Task: estimate the r²SCAN on r²SCAN+rVV10 geometries result for an O atom (in C13H17HfO4; bonded to 2 O) of the adsorbed product of the step O-Hf(MeCp)2(OMe)* + O3 → O-Hf(MeCp)(OMe)(MeCpO3)* (earlier: Hf(MeCp)2Me(OMe) binds at O-H and loses Me as CH4) on α-cristobalite SiO2(101) surface with 4.9 single silanol groups per nm² (adsorbate coverage of 0.61 per nm²) (remark: the product may have lower forms; less sure, as electrons probably drifted into a level that the hole pulls down).
Answer: QTAIM charge of O in the presence of the core hole, including the hole's charge 0.01 e and number of electrons gained by the adsorbate on core-hole formation from Bader analysis, which overestimates the charge transfer 0.08